| Formula | System | Method | Remark | Minimum Ru–Ru bond length [Å] | Largest bond length d(Ru–Ru) [Å] | Ru–Br(ads) bond length [Å] |
|---|---|---|---|---|---|---|
| clean (0001) surface of ruthenium | surface Ru atom (bonded to 9 Ru, and to Br of the adsorbate; level with the adsorbate-free surface's top heavy atom; one of 6 alike) beside reacted Br2 (split into 2 × Br (on Ru)), coverage = 0.99/nm2 | r2SCAN+rVV10 | other products may be lower | 2.58 | 2.73 | 2.60 |